Calculated properties

4H-SiC, O–O complex (O(C)–O(C)), S = 1/2 defect in 4H, Q = -1, occupying two C_h sites, ~C1 symmetry
functional: r2SCAN on HSE06 geometries
total carbon spin population: 0.28 electrons
total oxygen spin population: 0.03 electrons
total silicon spin population: 0.69 electrons